[DFT-PBEsol] hexagonal close-packed Re, biaxial ε∥ = -0.75%, (0001) plane: perpendicular strain ε⊥ along the (0001) normal = 0.484 %
[GW (G₀W₀@PBE)] wurtzite AlN (P63mc), +1.2% uniaxial strain along [0001]: calculated Eg = 5.7 eV [measured: unstrained AlN (P63mc): band gap = 6.0 eV (direct)]
[DFT-PBE] Ag2AuSn (P3m1): ΔHf = 0.1 eV per atom
[DFT-PBE] CsCl-type NbRu (remark: doubtful: it includes the strain energy of another functional's geometry): energy difference ΔE with respect to the P4/mmm phase = 22.85 meV per atom
[PET-OMAD-S (machine-learned potential)] TaMo2CN2 (P-6m2) (remark: without LO-TO splitting): top zone-centre optical mode = 655 cm^-1
[DFT-PBE] AlGaLu2O6 (P-6m2): calculated minimum direct energy gap = 3.274 eV
[DFT-PBE] In2PSb (R3m) (remark: without LO-TO splitting): top zone-centre optical mode = 282 cm^-1
[hybrid DFT (HSE06)] Cd2Co3N2Ni3 (Pmmm): total magnetic moment per atom = 0.4 μB per atom
[CHGNet 0.3.0 (machine-learned potential)] NbO4Ti (I-4m2), (001) plane strained biaxially by +1.6%, remaining dimensions unchanged: E_strained − E_unstrained = 6.329 meV per atom, average of the two in-plane principal stresses (tension taken as positive) = 4.870 GPa
[SevenNet-l3i5 (machine-learned potential)] CoCu2Al2 (R3m) (remark: without LO-TO splitting): top zone-centre optical mode = 415 cm^-1
[MACE-MPA-0 (machine-learned potential)] O8STe3Y8 (P4/mmm): average volume per atom = 19 A^3/atom
[DFT-PBEsol] CuO3Zn2 (I-4m2): crystallographic density Dx = 5.760 g/cm³, average distance from each atom to its closest neighbor = 1.960 Å, cell length a = 3.189 Å, mean distance between the copper site and the 4 closest atoms = 1.958 Å